Computed values

[HSE06+D3(BJ)] ZrPt2Se6 (P-31m) (remark: doubtful: it includes the strain energy of another functional's geometry): enthalpy of formation = -0.70 eV atom⁻¹
[HSE06 hybrid DFT] Zr4Ti2VBi (#38): enthalpy of formation = 0.00 eV atom⁻¹
[r2SCAN meta-GGA] Cs2CuBrCl6 (#139): enthalpy of formation = -1.24 eV atom⁻¹
[PET-OMat-S (machine-learned potential)] KNa4I5 (#71): enthalpy of formation = -1.41 eV atom⁻¹
[optB88-vdW] Hf3S5Te (#156) (remark: doubtful: it includes the strain energy of another functional's geometry): enthalpy of formation = -1.70 eV atom⁻¹
[vdW-DF-cx] ZrMn6GaGe5 (#187) (remark: doubtful: it includes the strain energy of another functional's geometry): enthalpy of formation = -0.35 eV atom⁻¹
[HSE06 hybrid DFT] CuPtNi2Al2 (Amm2): enthalpy of formation = -0.55 eV atom⁻¹
[r2SCAN+rVV10] Sn2PtSe5S (Cm) (remark: doubtful: it includes the strain energy of another functional's geometry): enthalpy of formation = -0.48 eV atom⁻¹